First-principles data

Hg₂CdTe₃ (R3m) by HSE06 → theoretical bandgap energy 0.36 eV
Cs2MgNiH6 (I4/mmm) by r2SCAN+rVV10 → theoretical bandgap energy 0.29 eV
TlZnBr₃ (Pm3̄m) by HSE06 with spin-orbit coupling → theoretical bandgap energy 1.41 eV
CdMoF6 (R-3) by r2SCAN+U → theoretical bandgap energy 1.91 eV
MgCuAs (P6₃mc) by r2SCAN → theoretical bandgap energy 0.09 eV
Mg(N₃)₂ (Ama2), start: r²SCAN by GW (G₀W₀@r2SCAN) → theoretical bandgap energy 8.41 eV
AgCO₃ (C2/m) by HSE06 → theoretical bandgap energy 0.62 eV
TlHgOF (P2₁/m) by HSE06 → theoretical bandgap energy 1.48 eV